tetragonal ZnCa in P4/mmm
functional: optB88-vdW
energy of formation: -0.27 eV/atom

monoclinic C₅H₅FAtN in P2₁/m
functional: r2SCAN+D4
energy of formation: -0.27 eV/atom

orthorhombic Ru₂LiP in Cmcm
functional: OFR2
remark: doubtful: it includes the strain energy of another functional's geometry
energy of formation: -0.33 eV/atom

BaPb4Se5 in Immm
functional: LDA
remark: doubtful: it includes the strain energy of another functional's geometry
energy of formation: -0.80 eV/atom

orthorhombic CuAgPtCo in Pmm2
functional: r²SCAN
energy of formation: 0.10 eV/atom

MnNi2 in Cm
functional: optPBE-vdW
energy of formation: -0.09 eV/atom

monoclinic C₆H₂I₄ in P2₁/c
functional: r2SCAN+D3(BJ)
remark: doubtful: it includes the strain energy of another functional's geometry
energy of formation: 0.10 eV/atom

tetragonal MgPbSe₂ in P4/mmm, P-1 order with 67% unlike pairs
functional: GAM
remark: doubtful: it includes the strain energy of another functional's geometry
energy of formation: -0.40 eV/atom

orthorhombic RuSrSe₃ in Pnma
functional: PBEsol
energy of formation: -0.76 eV/atom

tetragonal ZnRh₂Hf₂ in P4/mbm
functional: r²SCAN
energy of formation: -0.69 eV/atom

trigonal TiBaTe₃ in P3m1
functional: LAK
energy of formation: -0.86 eV/atom

monoclinic CoSr₂B₂O₆ in C2/m
functional: WC
remark: doubtful: it includes the strain energy of another functional's geometry
energy of formation: -2.43 eV/atom